First-principles data

AgReO4 (#110) | r2SCAN meta-GGA | calculated density: 5.924 g/cm³ | ⟨dNN⟩: 1.831 Å | a: 13.10 Å | lattice parameter c: 9.357 Å | mean distance d_avg of the 4 nearest atoms from the Ag site: 2.402 Å [measured: AgReO4 (I41/a): density = 7.05 g/cm³ (298 K)]
C4H4As8 (#14) | rVV10 | calculated density: 3.646 g/cm³ | ⟨dNN⟩: 1.651 Å | a: 9.561 Å | lattice constant b: 6.262 Å | lattice parameter c: 12.73 Å | β (conventional cell): 128.9 deg
Cu2As2O2SSe (#99) | r2SCAN+D3(BJ) | calculated density: 6.263 g/cm³ | ⟨dNN⟩: 2.228 Å | a: 3.604 Å | lattice parameter c: 8.572 Å | mean distance d_avg of the 4 nearest atoms from the As site: 2.111 Å
GaAlAs2 (P3m1) | r2SCAN meta-GGA | calculated density: 4.485 g/cm³ | ⟨dNN⟩: 2.454 Å | a: 4.000 Å | lattice parameter c: 6.588 Å | mean distance d_avg of the 4 nearest atoms from the Ga site: 2.459 Å